When Cs₄RuO₅ (space group C2) is calculated with r2SCAN, the ΔHf is -1.4 eV per atom.

We ran AMSET (on r2SCAN's bands) on Zn₃BeTe₄ (space group P-43m) and found that its electron mobility in the photodiode is 167.3 cm²/Vs and its hole mobility in the photodiode is 91.4 cm²/Vs.

We ran r2SCAN on Ni₆ZnSn (space group Fm-3m) and found that its ΔHf is -0.1 eV per atom.

We ran r2SCAN on Ti₄CrBi₂ (space group I4/mcm) and found that its atomic volume is 20 Å³ per atom.

When CeB₂C (space group R-3m) is calculated with r2SCAN, the ΔHf is -0.6 eV per atom.

When stannite CuZn₂InS₄ is calculated with AMSET without the carriers' screening of phonons (r2SCAN's bands fitted to HSE06's, with spin-orbit coupling), the fraction of electron scattering due to polar phonons in the pure crystal at 600 K is 96 %, the AMSET peak σS² along the most favourable axis divided by σS² along the least favourable axis at equal n-type doping and 600 K is 1.1, the n-type PF_max at 600 K (AMSET, best axis) is 4.7 μW/(cm K²), the electron conductivity σn at 600 K (10¹⁹ electrons/cm³, AMSET) is 125 S/cm and the μe (n = 10¹⁹ cm⁻³, 600 K, AMSET) is 78 cm²/Vs.

We ran r2SCAN+U on Na2LiMn(CO3)(PO4) (space group P1) and found that its shear modulus is 27 GPa and its modulus of elasticity is 69 GPa.

We ran r2SCAN+U on Al2VO5 (space group C2/c) (temperature: 300, grain: 50) and found that its Γ_4ph/Γ_total of heat-carrying phonons at room temperature (r2SCAN+U, BTE) is 3.8 %, its r2SCAN+U BTE phonon MFP at 50% thermal conductivity accumulation at room temperature is 43.5 nm and its ratio of polycrystalline (50 nm grains) to single-crystal lattice thermal conductivity at room temperature in r2SCAN+U is 52.3 %.

When Lu₄AgHg₃ (space group I4/mmm) is calculated with r2SCAN+rVV10, the total magnetic moment per atom is 0.0 μB per atom.

When Cd₄BeTe₅ (space group I-4) (temperature: 300) is calculated with Boltzmann equation in PET-MAD, on a structure that the potential relaxed and DFT didn't, the relative coherence contribution to the lattice thermal conductivity at room temperature (BTE, machine-learned potential) is 2.00 %, the fractional four-phonon scattering rate Γ4/Γ_tot of heat-carrying phonons at room temperature from the Boltzmann transport equation (BTE) using an ML interatomic potential is 18.8 %, the Λ50 at room temperature (phonon BTE, MLIP) is 194.3 nm, the κ_lat (a axis, 300 K, MLIP-BTE) is 4.33 W m-1 K-1, the MLIP-BTE κl ∥ b at room temperature is 4.33 W m-1 K-1 and the κL,c(300 K) from MLIP + phonon BTE is 4.12 W m-1 K-1.

We ran Boltzmann equation in the hybrid HSE06 on zircon-type ScVO4 (space group I41/amd) (temperature: 300) and found that its direction-averaged lattice thermal conductivity κ_lat at room temperature from the HSE06 phonon BTE is 3.52 W m-1 K-1, its lattice thermal conductivity along the least conductive direction at room temperature (BTE, HSE06) is 3.49 W m-1 K-1, its max/min LTC anisotropy at room temperature (DFT-HSE06 + BTE) is 1.01, its phonon ⟨Γ/ω⟩ at room temperature (HSE06, BTE) is 4.38 % and its relative coherence contribution to the lattice thermal conductivity at room temperature (BTE, HSE06) is 21.84 %.

We ran r2SCAN+rVV10 on Hf6PtC4 (space group Cmcm) and found that its theoretical density is 13.71 g cm⁻³, its ΔE vs. competing phases is -2 meV atom⁻¹, its energy of cohesion is 8.09 eV per atom and its electronic DOS g(EF) is 0.25 per eV per atom.

We ran phonons at Γ and the response to a field (r2SCAN) on Ag₂BeGeO₄ (space group I-4) and found that its total (electronic + ionic) dielectric constant passed to AMSET is 10.4 and its effective polar optical phonon energy is 46 meV.

When the (103) facet of SrMg₅Al₂ (space group Immm) is calculated with r2SCAN, the electron work function is 3.8 eV.

We ran r2SCAN+rVV10 on alpha-GeTe and found that its fully quasi-harmonic mean linear thermal expansivity at room temperature computed with r2SCAN is 15.9 ×10⁻⁶ K⁻¹ and its absolute ratio of negative- to positive-Grüneisen mode contributions to thermal expansion at room temperature, calculated with r²SCAN is 4 %. Experimentally, it has a linear thermal expansion coefficient of 23 10⁻⁶/K (298 K).

When Ag2Al2SeS3 (space group C2) is calculated with r2SCAN, the lattice thermal conductivity along the a axis at room temperature from the Boltzmann transport equation with r2SCAN is 0.91 W m-1 K-1, the r2SCAN lattice thermal conductivity κL in the b direction at room temperature from the phonon Boltzmann equation is 0.84 W m-1 K-1, the r2SCAN BTE lattice thermal conductivity along c at room temperature is 0.95 W m-1 K-1, the MFP below which phonons contribute 50% of κ_lat at room temperature (r²SCAN, BTE) is 6.8 nm, the lattice contribution to the thermal conductivity at room temperature (directional average, single isotope per element, r2SCAN + BTE) is 0.88 W m-1 K-1 and the relative weight of four-phonon processes in the scattering of heat-conducting phonons at room temperature (r2SCAN Boltzmann transport) is 25.2 %.

When the (20-21) surface of NaBa3O (space group P63/mmc) is calculated with r2SCAN (remark: perhaps lowered by a distortion), the γ_surf is 0.3 J/m^2.

When ZnAlCrO4 (space group P4122) (temperature: 300) is calculated with r2SCAN+U, the Γ_4ph/Γ_total of heat-carrying phonons at room temperature (r2SCAN+U, BTE) is 3.0 % and the r2SCAN+U BTE phonon MFP at 50% thermal conductivity accumulation at room temperature is 172.8 nm.

We ran r2SCAN+rVV10 on CuSnIrS₄ (space group Imma) and found that its total magnetic moment per atom is 0.0 μB per atom.

We ran rev-vdW-DF2 on BaCuGa (space group P63/mmc) and found that its total magnetic moment per atom is 0.0 μB per atom.

When AgMg2GaSe4 (space group I-42m) is calculated with AMSET without the carriers' screening of phonons (r2SCAN's bands fitted to HSE06's, with spin-orbit coupling), the electron mobility at 900 K (AMSET) is 61 cm²/Vs, the maximum n-type power factor at 900 K (AMSET) is 4.8 μW/(cm K²), the Seebeck coefficient calculated with AMSET at 900 K and an electron concentration of 10¹⁹ cm⁻³ is -227 μV K⁻¹, the ZT at optimal n-type doping (T = 900 K, assumed κL) is 0.34, the AMSET electron mobility along the second-best axis at 900 K is 60 cm²/Vs and the polar optical phonon scattering rate of electrons in the pure crystal at 900 K is 131.7 per ps.

We ran HSE06 on Ca₃UN₄ (space group I4/mmm) and found that its calculated band gap Eg is 2.5 eV.

We ran HSE06 on CaMg3GeN4 (space group I41/a) and found that its ΔHf is -0.8 eV per atom.

When MgMnTe₂ (space group I-42d) is calculated with r2SCAN, with PBEsol+U's ε∞, the largest squared coupling factor of the longitudinal thickness mode is 0.1 %, the highest longitudinal piezoelectric g constant is 31.4 mV m/N, the maximum energy harvesting figure of merit e31,f²/ε is 0.1 GPa and the largest squared coupling factor of the thickness-shear mode is 0.4 %.